Simulation summary

We ran r2SCAN + dilute-defect thermodynamics on CaSi (Cmcm) (Si-rich by 0.2 at.%) (remark: this method missed its lab check on diffusion in compounds; a lower path may exist; uses lower magnetic states in which it wasn't relaxed) and found that its Ea,eff(V_Si, ∥b, 300 °C), formation + migration is 6.13 eV, its apparent b-axis diffusion activation energy at 300 °C, Ca antisite–vacancy complex mechanism, formation plus migration is 10.14 eV, its apparent b-axis diffusion activation energy at 300 °C, Si antisite–vacancy complex mechanism, formation plus migration is 0.99 eV, its effective diffusion activation energy parallel to b at 300 °C, divacancy mechanism, including formation and migration terms is 4.68 eV, its apparent activation energy for b-axis diffusion at 300 °C, Ca interstitial mechanism, formation plus migration is 6.46 eV and its apparent activation energy for b-axis diffusion at 300 °C, Si interstitial mechanism, formation plus migration is 2.17 eV. We ran r2SCAN+rVV10 on a loss peak (mostly the C-H stretch of CH bonded to two C and Hf) in the infrared difference spectrum (after less before, reacting groups only, field normal to the surface, 20 cm-1 line width) of the step O-Hf(C5H5)(NMe2)2* → O-HfH(C5H5)(NMe2)* + MeN=CH2 (earlier: HfCp(NMe2)3 binds at O-H and loses NMe2 as HNMe2) on hydroxylated α-cristobalite SiO2(101) (single silanols, 4.9 OH/nm²) (lateral cell size 1.6 nm²) (remark: such values missed their lab check in r2SCAN+rVV10; the product may have lower forms) and found that its harmonic frequency is 3232 1/cm. When gaseous La(iPrCp) (name: (isopropylcyclopentadienyl)lanthanum) is calculated with ωB97M-V//ωB97X-D3(BJ) (remark: a ground state's spin is unsure; spin-contaminated), the change in anion energy upon geometry optimization from the neutral structure is -0.02 eV. When the reaction SiHCl(g) + H* → SiH2Cl* (insertion in a surface bond) at a surface Si atom at a step's edge on H-terminated 4H-SiC(000-1) with bilayer steps (2.62 nm² slab cell) is calculated with HSE06-D3(BJ)//r2SCAN+rVV10 (remark: not checked against measurements), the reactant adsorption energy (negative if bound) is -1.08 eV and the energy change on going from the separated reactants to the product is -2.31 eV.